TaMnRuSn (F-43m) / r2SCAN meta-GGA / ε<sub>inf</sub>: 26.6 / ionic dielectric constant: 32.6 / index of refraction (n): 5.16 / double refraction: 0.000 / sub-gap reflectivity R: 0.456 / optical polarizability: 13.0 Å³ per formula unit
Sr<sub>3</sub>Si<sub>4</sub>P<sub>6</sub> (P2<sub>1</sub>/m) / r2SCAN meta-GGA (remark: has imaginary modes) / most negative vibrational frequency of the lattice: -75 cm⁻¹ / highest phonon frequency ω<sub>max</sub>: 517 cm⁻¹ / highest zone-centre LO frequency: 517 cm⁻¹
CuAuIn<sub>2</sub>Te<sub>4</sub> (I-42m) / r2SCAN+rVV10 (remark: may be too low, without LO-TO splitting) / highest phonon frequency ω<sub>max</sub>: 190 cm⁻¹
ZrOs (Pm-3m) / PBEsol + spin-orbit coupling / electron-phonon interaction constant λ<sub>el</sub>-ph: 0.13 / relative contribution of the three lowest phonon branches to λ: 44 % / superconducting critical temperature T<sub>c</sub>: 0.00 K / anisotropic superconducting transition temperature: 0.00 K / γ (with electron-phonon mass enhancement): 1.1 mJ/(K² mol of formula units) / density of states at the Fermi level for both spins: 0.21 per eV per atom; vs observed: superconducting temperature 1.5 K